hexagonal calcium copper arsenide CaCuAs in P6_3/mmc, No. 194 by AM05 => formation energy from the elements -0.80 eV/atom
PbHg2ZnTe4 in P-4m2 by PBEsol+D3(BJ) => formation energy from the elements -0.03 eV/atom
monoclinic sodium indium zirconium selenide NaInZrSe3 in P2_1/m, No. 11 by PET-OMat-S (machine-learned potential) => formation energy from the elements -1.05 eV/atom
cubic intermetallic Pt7Au in Fm-3m, No. 225 by HSE06 => formation energy from the elements 0.01 eV/atom
tetragonal ordered Ga0.5Al0.5P in P-4m2, No. 115 by AM05 => formation energy from the elements -0.47 eV/atom
orthorhombic Ag1 F5 K1 O1 Rb1 Ti1 in Imm2, No. 44 by PBEsol => formation energy from the elements -2.68 eV/atom
orthorhombic intermetallic Ti2NbAl3 in Cmmm, No. 65 by PBEsol => formation energy from the elements -0.39 eV/atom
monoclinic magnesium gold gallium selenide MgAuGaSe3 in Cm, No. 8 by r2SCAN => formation energy from the elements -0.72 eV/atom
cubic Ba1 O3 P1 in Fm-3m, No. 225 by LDA => formation energy from the elements -2.42 eV/atom
monoclinic lanthanum yttrium chloride La5YCl6 in Cm, No. 8 by r2SCAN+D3(BJ) => formation energy from the elements -1.74 eV/atom
orthorhombic intermetallic ZrVW in Imma, No. 74 by optB88-vdW (remark: doubtful: it includes the strain energy of another functional's geometry) => formation energy from the elements -0.10 eV/atom
CrAuTe4 in P2/m by LDA (remark: not the ground state; doubtful: it includes the strain energy of another functional's geometry) => formation energy from the elements -0.01 eV/atom